Calculated properties

compound & space group & case & method & remark & result \\
\hline
monoclinic Cu$_2$Mg(PO$_4$)$_2$ & No. 14 & temperature: 300 & r²SCAN+U & without scattering by spins & largest eigenvalue of κ$_{lat}$ (r2SCAN+U, phonon BTE, T = 300 K) 2.69 W/(m K); average κ$_L$ at 300 K without isotope scattering (r2SCAN+U, phonon BTE) 2.31 W/(m K); lattice thermal conductivity along the a axis at 300 K from the Boltzmann transport equation with r2SCAN+U 1.98 W/(m K); lattice contribution to the thermal conductivity along b at 300 K (Peierls–Boltzmann equation, r2SCAN with a Hubbard U correction) 2.26 W/(m K); c-axis lattice thermal conductivity at 300 K from the Boltzmann transport equation with r2SCAN+U 2.68 W/(m K) \\
orthorhombic Li$_4$La$_3$Sb$_4$ & No. 71 & (001) surface & r²SCAN+rVV10 & - & specific surface energy 0.9 J/m^2 \\
orthorhombic BeVS$_3$ & No. 36 & - & time-dependent r²SCAN & - & position of the main maximum of −Im(1/ε) in TD-DFT 19.6 eV \\
monoclinic Sr$_2$PdAl$_2$ & No. 15 & - & r²SCAN & - & calculated density 4.11 g/cc; E$_{hull}$ (compound itself excluded from the hull) 37 meV per atom; E$_{coh}$ per atom 3.47 eV atom⁻¹; D(E$_F$) 0.48 per eV per atom \\
hexagonal LaTa$_7$O$_{19}$ (lanthanum heptatantalate) & No. 188 & - & r²SCANh & - & high-frequency relative permittivity 4.84; lowest optical phonon frequency ω$_{opt}$(Γ) 42 cm-1; maximum zone-center phonon frequency with LO-TO splitting 1008 cm-1 \\
LaIrO3 & Pnma & - & r²SCAN & - & magnetic moment per atom 0.0 Bohr magnetons per atom \\
monoclinic GdRuO$_4$ & No. 15 & - & r²SCAN & - & modulus of rigidity 76 GPa; elastic modulus 197 GPa \\
cubic Al$_8$SbAs$_7$ & No. 216 & - & r²SCAN & - & incompressibility 72 GPa \\
tetragonal Al$_2$GeS & No. 122 & - & r²SCAN with the gap of HSE06, with independent particles & - & film k at 193 nm 2.29; optical constant n of the film at a wavelength of 193 nm 1.63 \\
tetragonal Pd$_5$BiSe$_2$ & No. 139 & - & r²SCAN & - & calculated density 9.46 g/cc; E$_{hull}$ (compound itself excluded from the hull) 39 meV per atom; E$_{coh}$ per atom 3.76 eV atom⁻¹; D(E$_F$) 0.45 per eV per atom \\
orthorhombic UAl & No. 51 & (100) surface & r²SCAN & - & work function 3.8 eV \\
tetragonal Al$_2$MoO$_6$ & No. 136 & - & r²SCAN & - & calculated Kane energy E$_P$ of the lowest direct interband transition 0.00 eV \\
tetragonal Ag$_2$MgGeSe$_4$ & No. 82 & - & r²SCANh & without LO-TO splitting & top zone-centre optical mode 282 cm-1 \\
orthorhombic Sc$_3$IrAg$_2$ & No. 65 & - & the bands' velocities (r²SCAN, with PBEsol's spin-orbit correction) & - & ħω_p (r2SCAN, incl. any SOC correction) 4.02 eV \\
tetragonal Mg$_2$Pd$_3$Au & No. 123 & (111) surface & r²SCAN & - & specific surface energy 1.3 J/m^2 \\
chalcopyrite MgSnAs$_2$ & - & - & PBEsol, with the gap widened to HSE06's & - & electronic dielectric constant with a scissor shift to the HSE06 band gap 9.6; ε$_{static}$ (E$_g$ widened to the HSE06 value) 12.1 \\
tetragonal HfAu$_2$ & No. 139 & - & OFR2 & - & formation energy from the elements -0.6 eV atom⁻¹ \\
rhombohedral YZrN$_2$ & No. 166 & - & r²SCAN & - & atomic volume 13 Å³/atom \\
trigonal KYCu$_2$P$_2$ & No. 164 & - & r²SCAN+rVV10 & - & formation energy from the elements -0.9 eV atom⁻¹ \\
tetragonal Ga$_2$TeSe$_2$ & No. 109 & - & r²SCAN, harmonic & - & maximum phonon frequency (r2SCAN) 292 cm-1; lowest r2SCAN vibrational frequency among modes that double the unit cell (negative for an imaginary mode) 28 cm-1; band-edge frequency ratio f$_{upper}$/f$_{lower}$ of the first phononic bandgap calculated with r2SCAN (1 if no gap exists) 1.04; C$_V$ per unit volume at 298 K (r²SCAN, harmonic) 1.346 MJ/(m³·K) \\
CdI2-type SiS2 & P-3m1 & (0001) surface & r²SCAN+rVV10 & - & IP 6.8 eV \\
orthorhombic Li$_2$Pd$_3$Au$_7$ & No. 69 & - & r²SCAN+rVV10 & - & modulus of rigidity 35 GPa; elastic modulus 97 GPa \\
orthorhombic Cu$_3$TaTe$_2$Se$_2$ & No. 35 & - & r²SCAN+rVV10 & - & calculated Kane energy E$_P$ of the lowest direct interband transition 0.05 eV \\
InSb3Se6 & P21/m & - & r²SCAN's bands fitted to HSE06's (with spin-orbit coupling) & - & HSE06+SOC band gap of the bands used 0.60 eV \\